The recoil ejection of H from the surface of α-quartz SiO2(0001), initially bare and closed by siloxane bridges, with 3.5 HCl per nm² added (kick along the outward normal to the H atom, which has 1 H-O bond to the surface and is outermost, 1.44 nm² cell at 0 K, one trajectory after a recoil of 5.906 eV) was studied in r2SCAN molecular dynamics, where its gain in potential energy (at 1.73 fs) equals 2.31 eV, its gain in potential energy (at 4.29 fs) equals 4.57 eV, its gain in potential energy (at 9.49 fs) equals 5.34 eV, its gain in potential energy (at 16.7 fs) equals 5.51 eV and its gain in potential energy (at 23.25 fs) equals 5.50 eV. Within r2SCAN molecular dynamics, the recoil ejection of SiBr3 from the surface of (100) silicon substrate, originally bare with buckled dimers in a p(2×2) pattern, that has taken up 13.5 × 10¹⁴ Br atoms cm⁻² (kick along the outward normal to the group SiBr3 as a whole, which has 1 Si-Si bond to the surface and whose Si lies 2.04 Å below the highest atom, 1.18 nm² cell at 0 K, one trajectory after a recoil of 2.562 eV) is found to have a gain in potential energy (at 39.58 fs) of 0.37 eV, a gain in potential energy (at 83.3 fs) of 0.98 eV, a gain in potential energy (at 146.89 fs) of 1.58 eV, a gain in potential energy (at 337.68 fs) of 2.19 eV, a gain in potential energy (at 476.79 fs) of 1.90 eV and a gain in potential energy (at 596.03 fs) of 1.95 eV. Within r2SCAN molecular dynamics, one impact of a neutral 15 eV Ar atom on chlorinated m-HfO2(-111) with 2.3 singly coordinated and 6.9 bridging Cl per nm² (incident along the normal, aimed at a point 0.1 Å from the highest Hf atom, on a line that passes 0.10 Å from Hf at the top and 1.27 Å from O 1.5 Å below the top, slab at 0 K, depths below the host's highest atom, negative above it) (remark: one trajectory, not a mean) is found to have a gain in potential energy (at 1.3 fs) of -0.03 eV, a gain in potential energy (at 8.9 fs) of 0.03 eV, a gain in potential energy (at 16.6 fs) of 0.56 eV, a gain in potential energy (at 24.3 fs) of 2.35 eV, a gain in potential energy (at 34.3 fs) of 5.69 eV and a gain in potential energy (at 44.2 fs) of 10.37 eV. Within r2SCAN molecular dynamics, the recoil ejection of MoBr from the surface of initially bare Mo(110), then modified (added Br: 1.2 per nm²) (kick along the outward normal to the group MoBr as a whole with ligands that it shared with its neighbours, which has 10 Mo-Mo and 2 Br-Mo bonds to the surface and whose Mo lies 2.09 Å below the highest atom, 0.84 nm² cell at 0 K, one trajectory after a recoil of 9.467 eV) is found to have a gain in potential energy (at 172.03 fs) of 7.53 eV, a gain in potential energy (at 232.03 fs) of 7.82 eV and a gain in potential energy (at 316.03 fs) of 8.13 eV. Within r2SCAN molecular dynamics, one impact of a neutral 25 eV He atom on adsorbate-free W(100) (incident along the normal, on a line that passes 1.45 Å from W at the top and 1.70 Å from W at the top, slab at 0 K, depths below the host's highest atom, negative above it) (remark: one trajectory, not a mean) is found to have a gain in potential energy (at 13.1 fs) of 19.34 eV, a gain in potential energy (at 31.6 fs) of 10.77 eV, a gain in potential energy (at 49.7 fs) of 11.45 eV, a gain in potential energy (at 67.6 fs) of 11.16 eV, a gain in potential energy (at 82.5 fs) of 6.39 eV and a gain in potential energy (at 126.7 fs) of 4.65 eV.